DFT results

* β-silver(I) telluride [#14]: HSE06 density 8.13 g/cm³, energy above competing phases 12 meV/atom; vs lab value: density = 8.4 g/cm³ (hessite)